Calculated properties

[BSE on r²SCAN] SbClF₆ (space group #12): linear dichroism of the Cl K edge = 2.22 Mb, depth of the Cl K edge's first peak under the conduction band by the Bethe-Salpeter equation = 6.5 eV